Calculations on Ga4SnSb2Te [Fmm2] with HSE06 yield a computed lowest direct band-gap energy E_dir of 0.355 eV.
With HSE06, we obtain for AgFe2SbTe4 [C2] a net magnetization of 1.0 μB/atom.
Calculations on Ba2LaAcO4I2 [Amm2] with PBEsol yield a cell volume per atom of 26 Å³/atom.
With PBEsol, we obtain for Sc3HfZn4 [P4/mmm] an electronic density of states near the Fermi level (within about 0.2 eV) of 0.900 states/eV per atom, a shear modulus (VRH average) of 47.73 GPa, a Hill-averaged Young's modulus of 122.2 GPa, an elastic stiffness coefficient c11 of 122.9 GPa, an elastic stiffness coefficient c12 of 78.52 GPa and an elastic stiffness coefficient c13 of 76.79 GPa.
With r2SCAN, we obtain for Y4GeBiSe2 [Imma] (biaxially strained by -1% in the (001) plane) a longest Y bond length in the first coordination shell of 3.099 angstrom and a strain perpendicular to the (001) plane of 0.334 %.
Calculations on CaZnAsI [R-3m] (+5.4% shear strain between [1-100] and [0001]) with r2SCAN+D3(BJ) yield a CBM effective mass of 0.15 m0.
With r2SCAN, we obtain for B2 TiRu [Pm-3m] a spectral reflectance at 589 nm of 59.51 %, an extinction coefficient k at 589 nm of 3.380 and an index of refraction n for 193 nm light of 0.844.
With HSE06, we obtain for Zn2CdO3 [Cmc2_1] (remark: without LO-TO splitting) an ω_max(Γ) of 538 cm⁻¹.
With LDA, we obtain for Ta5NbMo6 [Immm] (biaxially strained by -1.5% in the (100) plane) a computed electronic band gap of 0.0 eV.
With r2SCAN, we obtain for SrMgCoGa2 [P4/mmm] (AFM, alternating (001) planes) (remark: doubtful: the average over energy may be far from the value at the Fermi level itself, and can even change the other way) an electronic density of states near the Fermi level (within about 0.4 eV) of 0.503 states/eV per atom.
With r2SCAN, we obtain for WPd7 [I4/mmm] (at 4.5 gigapascals) a computed electronic band gap of 0.0 eV.
With PET-OMat-S (machine-learned potential), we obtain for In4NSb3 [I222] a formation energy per atom of 0.2 eV atom⁻¹.
With HSE06+D3, we obtain for CSe2 [P4_2/mnm] (at 4 gigapascals) a cell volume per atom of 24 Å³/atom.
With GLLB-SC, we obtain for N [P63/mmc] (-1% biaxial strain in the (0001) plane) (remark: doubtful: the differences between the cells may be largely numerical noise or rounding) a CBM effective mass of 3.77 m0.
With r2SCAN, we obtain for Pt2Ni2AgRu3 [Pmm2] an electronic density of states near the Fermi level (within about 0.4 eV) of 1.152 states/eV per atom and an energy relative to the ordered I4mm structure of -91.13 meV atom⁻¹.
Calculations on Ga3In3As4Sb2 [P3m1] with SCAN+rVV10 yield a cell volume per atom of 27 Å³/atom.
Calculations on ScInAl2N4 [P3m1] with PBEsol yield a low-frequency dielectric constant of 11.
Calculations on Mo4Rh8Co3Ni [Cm] (biaxially strained by +2% in the (010) plane) with PBEsol yield a net magnetization of 0.1 μB/atom.
With r2SCAN, we obtain for Cs2NiRhS4 [P2/c] (uniaxial [010] strain of -1%) a computed electronic band gap of 0.0 eV.
With PET-MAD-S 1.6 (machine-learned potential), we obtain for AlGa4NAs4 [R3m] a bulk modulus B0 of 78 GPa.
With HSE06, we obtain for Co6AgAl2 [Fmmm] (remark: doubtful: it relaxed to a cell whose proportions differ from the given one's by over 8%) a computed electronic band gap of 0.0 eV.
With HSE06, we obtain for a sheet of Sn2SeTe (-1.2% biaxial strain in its plane) a VBM depth below vacuum of 4.1 eV.
With r2SCAN+D3(BJ), we obtain for RbAg2PS4 [I-42m] a cell volume per atom of 23 Å³/atom.
With PBEsol+DMFT, we obtain for MnCr2SiSe6 [R3] (biaxially strained by -2% in the (0001) plane) a highest long-lived on-site d-electron moment in the paramagnetic (PM) phase of 4.338 μ_B and a highest instantaneous on-site magnetic moment of the d electrons of 4.397 μ_B.